DFT results

MACE-MPA-0 (machine-learned potential) run on ZnBe₃SeTe₃ (No. 6) finished: mean atomic volume = 23 Å³ per atom
PBEsol run on Al₂GaIrSc₃Ge₂ (No. 38) finished: E_form = -0.9 eV per atom
PBEsol run on stannite-type copper magnesium tin sulfide (remark: without LO-TO splitting) finished: ω_max(Γ) = 364 cm⁻¹
r2SCAN run on ZrYSb₂ (No. 166) finished: electronic density of states near the Fermi level (within about 0.2 eV) = 0.528 states/eV per atom, average Fermi velocity = 4.895 10⁵ m/s
HSE06 run on ordered ScZn₀.₇₅Mg₀.₂₅ (No. 166), on the lattice of Sc4Zn3Al finished: calculated energy gap = 0.0 eV
N12 run on FeCa₂O₃ (No. 164) finished: E_form = -2.1 eV per atom
PET-OMat-S (machine-learned potential) run on OsWV₄ (No. 65) finished: bulk modulus B0 = 233 GPa
PBEsol run on CrYF₆ (No. 148), -1.5% biaxial strain in the (0001) plane finished: largest atomic spin magnetic moment = 2.491 Bohr magnetons, strain energy = 0.012 meV atom⁻¹, average in-plane stress (tensile positive) = -0.090 GPa
rVV10 run on Kr (krypton) (No. 223) finished: mean atomic volume = 45 Å³ per atom
PBEsol run on CdPb₄Se₅ (No. 166) finished: C33 = 79.59 GPa, C44 = 33.70 GPa, ν_VRH = 0.312, polycrystalline longitudinal sound velocity = 3.305 km s⁻¹, vt (polycrystal) = 1.726 km s⁻¹, ΘD (elastic) = 191.5 K
MACE-MPA-0 (machine-learned potential) run on GaMgBa (No. 129) finished: mean atomic volume = 32 Å³ per atom
LDA run on GdOH (No. 129) finished: largest atomic spin magnetic moment = 6.886 Bohr magnetons
r2SCAN run on AlCuW (No. 151) finished: E_form = 0.2 eV per atom
HISS run on WNiSe₄ (No. 13) finished: mean atomic volume = 19 Å³ per atom
HSE06 run on ordered In₀.₅Ga₀.₂₅Al₀.₂₅Sb (No. 160) finished: calculated energy gap = 0.5 eV
LDA run on Ga₇PAs₆ (No. 119) (remark: doubtful: it includes the strain energy of another functional's geometry) finished: E_form = -0.3 eV per atom